Simulation summary

| Crystal | Space group | Case | Method | Result |
|---|---|---|---|---|
| GaAs with Zn impurities at 10^17.9 cm⁻³, grown at 750 °C under conditions corresponding to 0.5 on a scale from anion-poor (0) to anion-rich (1) | - | - | VASP (PBEsol with hybrid band edges) | log10 of the p-type carrier density in 1/cm³ 17.83; acceptor level measured from the valence-band edge 0.0223 eV; supersaturation of the dopant -0.786 eV |
| ZnOsSc₂ | Fm3̄m, #225 | - | r2SCAN+rVV10 | crystal density 8.43 g/cm3; energy of cohesion 5.14 eV atom⁻¹; DOS at the Fermi level 0.45 per eV per atom |
| Heusler FeCo₂Si | - | (210) surface | RPBE | RPBE adsorption energy of H -0.73 eV |
| SiC: 4H-SiC with 2 Al and 1 C added, and 3 Si removed, in charge state −2, structure 28a276 | - | - | Our DFT code (PBEsol) | relative energy (starting structure = 0) 0.03 eV |
| Tc₃Hf₄Li₂ | I4/mmm, #139 | (001) surface | r2SCAN+rVV10 | E_vac − EF 3.01 eV |
| anyuiite (Pb₂Au) | - | (100) surface | GGA-PBE | surface energy 0.44 J/m^2 |
| YNb6Sn6 | P6/mmm | interstitial O | r²SCAN | binding energy for single-O insertion 2.21 eV; lattice volume expansion due to a single oxygen interstitial 8.5 Å3; change in the cell's net magnetic moment due to a single oxygen interstitial 0.00 Bohr magnetons |
| Cu₂HfAs₂ | P3̄m1, #164 | (011̄1) surface | r2SCAN+rVV10 | E_vac − EF 4.36 eV |